Computed values

Q: What does scalar-relativistic LDA give for an isolated pair of neutral Mo and Ba atoms (lowest electronic state found, head-on collision, by centre-of-mass energy) (remark: not checked against measurements)?
A: The minimum interatomic separation R$_{min}$ in a collision at 1 eV is 1.947 Å, the minimum interatomic separation R$_{min}$ in a collision at 3 eV is 1.862 Å, the minimum interatomic separation R$_{min}$ in a collision at 10 eV is 1.699 Å, the minimum interatomic separation R$_{min}$ in a collision at 30 eV is 1.495 Å, the minimum interatomic separation R$_{min}$ in a collision at 100 eV is 1.227 Å and the minimum interatomic separation R$_{min}$ in a collision at 300 eV is 0.970 Å.

Q: What does HSE06 + one-dimensional multiphonon theory give for substitutional Ga (GaC) in cubic diamond (carbon) (N↑ − N↓ equivalent to 2 μB at q = +1 and 1 μB at q = 0) (remark: the carrier changes its orbital on the way; such values missed their lab check badly, and real capture can be far faster)?
A: The hole capture cross-section σ$_{p}$ at room temperature via direct multiphonon emission, defect charge q = 0 before capture is 1.5e-14 cm², the hole capture cross-section σ$_{p}$ at 150 K via direct multiphonon emission, defect charge q = 0 before capture is 2.2e-14 cm², the hole capture cross-section σ$_{p}$ at 450 K via direct multiphonon emission, defect charge q = 0 before capture is 1.1e-14 cm², the direct multiphonon hole capture coefficient at room temperature for the defect in charge state 0 is 2.2e-07 cm³/s and the activation energy of the hole capture cross section near 300 K for charge state 0 is -0.02 eV.

Task: estimate the rev-vdW-DF2 result for the reaction WOCl4(g) + 5/3 Si3H8(g) → WSi2(s) + 2 SiCl2(g) + SiO(g) + 20/3 H2(g) (remark: this method missed its lab check, putting depositions too far uphill).
Answer: ZPE-uncorrected reaction energy (electronic energies only) 0.62 eV, thermodynamic driving force as ΔG of reaction at 200 °C, each gas at 1 bar -3.61 eV, thermodynamic driving force as ΔG of reaction at 300 °C, each gas at 1 bar -4.40 eV and thermodynamic driving force as ΔG of reaction at 400 °C, each gas at 1 bar -5.20 eV

Q: What does HSE06 on r²SCAN geometries (VASP) give for interstitial Cu at the intrinsic stacking fault on (111) in silicon [Fd-3m] (q = +1, with respect to the lowest-energy site in the bulk) (remark: not checked against measurements)?
A: The relative energy of the site adjacent to 6 silicon atoms at a distance of 0.0 Å from the middle of the fault is 0.040 eV.

Task: estimate the rev-vdW-DF2 result for Al/Co-terminated CoAl(110) with adsorbed CH$_{2}$NC.
Answer: q$_{Bader}$(ads) -0.64 e, ΔΦ (after minus before adsorption) at one adsorbate per 0.91 nm² -0.62 eV and harmonic ν$_{max}$ of the adsorbate 3089 cm-1

Q: What does RPBE//rev-vdW-DF2 give for the reaction Al(iPr-amd)Cl2* → Al(iPr-amd)Cl* + Cl* on Al/Ni-terminated NiAl(110) (iPr-amd: N,N'-diisopropylacetamidinate) (remark: this method puts whole depositions too far uphill)?
A: The reaction energy with each species adsorbed separately is -0.34 eV.

Q: What does DFT-r2SCAN give for HfO$_{2}$, tetragonal, S.G. P42/nmc, 6.25% of cation sites occupied by Si (in-plane lattice fixed to the polar phase's (001) plane at +2% biaxial strain, most stable orientation of this phase, one Hf$_{30}$Si$_{2}$O$_{64}$ special quasirandom structure) (remark: the same calculation in r2SCAN+rVV10 missed its lab check; the tetragonal cell is distorted, and is tetragonal only on average)?
A: The mean static k value at fixed strain is 20.1, the static permittivity normal to the film at fixed strain, with its fourfold axis in the film's plane is 22.1, the lowest principal static dielectric constant at constant strain is 16.6, the median principal value of the static relative permittivity tensor, constant strain is 21.1 and the highest principal component of the static clamped-strain permittivity is 22.5.

Task: estimate the DFT-r2SCAN result for Zr at the coincidence interface of Mo(110) with O-terminated α-quartz SiO2(0001) (most stable site, one solute atom per 1.19 nm², matched at 17:6 surface cells, rotated by 4.7°, SiO2 strained by -0.9% and -4.3%) (remark: an idealized interface, with no sites tried inside the SiO2; the partner has distorted).
Answer: solute-to-nearest-O distance for the Zr solute 2.19 Å, solute-to-nearest-Mo distance for the Zr solute 2.78 Å, solute-to-nearest-Si distance for the Zr solute 2.87 Å, Bader charge on the Zr solute atom 1.66 e and Voronoi cell volume of the Zr solute 15.4 Å^3

Q: What does rev-vdW-DF2 give for a 4-layer stack of H-MoTe2 in AbA BcB CbC BaB stacking (sites labeled bottom to top, uppercase for anions and lowercase for cations) (remark: not checked against measurements)?
A: The VBM relative to the vacuum level above is -5.046 eV and the CBM energy referenced to the top-surface vacuum level is -4.226 eV.

Q: What does transition-state theory on r²SCAN+rVV10 give for tricarbonyl(cycloheptatriene)molybdenum adsorbed on a full inhibitor layer of trimethoxy(propyl)silane (bound by Si(nPr)(OMe)3 + H* → SiC5H13O2* + CH4O; 2.8 per nm²) on non-crystalline SiO$_{2}$ with 4.1 surface OH groups per square nanometer (1.45 nm² supercell, gas pressure 10 Pa) (remark: not checked against measurements; one patch of a glass that a learned potential made; the slab has a lower form; with estimated vibrations)?
A: The common logarithm of the fraction of sites occupied by the intact molecule at equilibrium at 250 °C, disregarding reactions is -9.1.

Task: estimate the LAK ΔSCF on r²SCAN geometries result for an O atom (neighbours Ga at 1.85 Å (which has 5 O), Ga at 1.93 Å (6 O), In at 2.31 Å (5 O); 2.59 Å from the defect) at interstitial H (charge -1; as H on metal; nearest metals In at 1.9 Å, In at 2.0 Å, Zn at 2.8 Å, In at 2.9 Å and Ga at 3.2 Å) in a-In–Ga–Zn–O with cation ratio In:Ga:Zn = 1:4:1 (remark: not checked against measurements; a learned potential made the glass; usually not the lowest form at this charge; without the cell's charged background, about 0.2 eV higher per unit of positive charge).
Answer: ΔBE(O 1s) relative to the O mean in the defect-free film -1.07 eV

Task: estimate the r²SCAN on r²SCAN+rVV10 geometries result for a free-standing (110) film of 10 cation layers cut from rock salt (Fm-3m) MgO (2×2 cell, with 1 H2O taken up on each face per 50 Å² cell) (remark: the same calculation in r2SCAN+rVV10 missed its lab check).
Answer: surface energy per unit area (mean of both faces, relative to the crystal and free H2O at 0 K) 1.68 J m-2 and [E(slab + n H$_{2}$O) − E(bare slab) − n E(H$_{2}$O)]/n -2.584 eV